Calculations on LiRh<sub>2</sub>Bi (#225) (start: r²SCAN) with G0W0's levels and their symmetry (from r²SCAN, with HSE06's spin-orbit coupling) yield an energy margin of the topological classification (G0W0) of 1.44 eV.